Task: estimate the DFT-r2SCAN result for HfTaSi4C6 (space group Cm, monoclinic).
Answer: average nearest-neighbor distance at the 4-coordinate Ta site 2.087 Å